First-principles data

aluminum and vanadium co-doped ZrO2, monoclinic P21/c polymorph, 6.25% and 6.25% of cation sites respectively, fully relaxed Zr28Al2V2O64 supercell, one special quasi-random structure by DFT-PBEsol (remark: not checked against measurements) → average high-frequency dielectric constant ε∞ 5.44
HfO2 in the tetragonal P42/nmc structure with Ba replacing 6.25% of the cations, charge-balanced by vacancies on 3.12% of the O sites, coherent with the (001) plane of the polar phase at 0% biaxial strain, in its own most stable orientation, one SQS supercell (Hf30Ba2O62) by DFT-PBEsol (remark: not checked against measurements; the tetragonal cell is distorted, and is tetragonal only on average) → average high-frequency dielectric constant ε∞ 5.05
Si-doped tetragonal Hf0.5Zr0.5O2 (P42/nmc) with 6.25% of the cation sites substituted, coherent with the (001) plane of the polar phase at -3% biaxial strain, in its own most stable orientation, one SQS supercell (Hf15Zr15Si2O64) by DFT-r2SCAN (remark: not checked against measurements; the tetragonal cell is distorted, and is tetragonal only on average) → average high-frequency dielectric constant ε∞ 4.74
monoclinic (P21/c) HfO2 with Ti on 18.8% of the cation sites, stress-free, one quasi-random Hf26Ti6O64 cell by r²SCAN+rVV10 (remark: not checked against measurements) → average high-frequency dielectric constant ε∞ 4.95